We ran r2SCAN+rVV10 on triclinic SrMo₂O₄ (P-1, No. 2) and found that its magnetic moment is 0.0 μB per atom. When orthorhombic Ir₂FeGa (Cmcm, No. 63) is calculated with DFT (r2SCAN), the magnetic moment is 0.0 μB per atom. When rhombohedral Er₂Mn₃Al (R-3m, No. 166) is calculated with DFT (r2SCAN) (remark: 4f moments left out), the magnetic moment is 0.0 μB per atom. When monoclinic Cd₄AlPTe₄ (Cm, No. 8) is calculated with r2SCAN+rVV10, the magnetic moment is 0.0 μB per atom.